Calculated properties

TlPdLa (P-62m, hexagonal); r²SCAN; volumetric mass density: 10.11 g/cm3; ΔE vs. competing phases: -33 meV per atom; energy of cohesion: 4.12 eV per atom; N(EF): 0.75 per eV per atom
AlN: AlN with 1 C added, and 1 Al and 2 N removed, in charge state +1, structure 1b06cb; our DFT code (PBEsol); E − E_initial: 0.78 eV
S-doped (10^15 cm⁻³) CuI alloyed with 10% CuBr and grown at 180 °C with an anion share of 0.72; HSE (33% exact exchange) defect energies in mass action; log₁₀ of the valence-band hole concentration in cm⁻³: 19.43; decimal logarithm of the solubility in atoms per cubic centimetre: 16.89; chemical-potential supersaturation: -0.170 eV
Nb2CsS4 (Pmm2, orthorhombic), (010) slab; r²SCAN; γ_surf: 0.30 J/m^2
ScOF (R-3m, rhombohedral), (0001) slab; r2SCAN+rVV10; ionization energy: 7.84 eV
NiAc (Cmcm, orthorhombic); r²SCAN; volume per atom: 26.2 Å^3/atom
SnS, doped with 10^17 cm⁻³ Ag, grown at 300 °C with anion share 1; VASP (PBEsol with hybrid band edges); log₁₀ of the valence-band hole concentration in cm⁻³: 18.30; acceptor depth: 0.00140 eV; chemical-potential supersaturation: -0.167 eV
TaAg2SbO6 (R-3, rhombohedral), (2-1-13) slab; r2SCAN+rVV10 (remark: may be polar); γ_surf: 1.46 J/m^2
PaNdN2Se (Pnnm, orthorhombic); r²SCAN; heat of formation: -2.04 eV per atom
La5Sb3Br (P63/mcm), (11-22) surface; r2SCAN+rVV10; γ_surf: 0.96 J/m^2
CuBi2TlS4 (R3m, rhombohedral); r²SCAN; net magnetic moment μ: 0.00 Bohr magnetons per atom
Ra2PdAu (Fm-3m), (210) surface; r²SCAN; workfunction: 2.10 eV
Pb5Pd8Na3 (Pm-3m, cubic), (111) slab; r2SCAN+rVV10; γ_surf: 0.83 J/m^2
TbNi3CuZn (R3m), (10-11) surface; PET-MAD, on a structure that it relaxed and DFT didn't; C adsorption energy from a machine-learned potential (structure relaxed with the same potential): 2.01 eV; O adsorption energy from a machine-learned potential (structure relaxed with the same potential): -1.24 eV; ΔE_ads(C*) − ΔE_ads(O*) (MLFF energies, MLFF-optimised structures): 3.25 eV
4H-SiC crystal grown at 2100 °C (anion share 1) with Al incorporated at 10^20.3 cm⁻³; HSE06 with charged-cell correction; acceptor depth: 0.213 eV
10^20.65 cm⁻³ Ta-doped WSe2 from growth at 1000 °C and anion share 0.6; HSE06 defect energies with mass action; log₁₀ of the valence-band hole concentration in cm⁻³: 20.65; chemical-potential supersaturation: -0.172 eV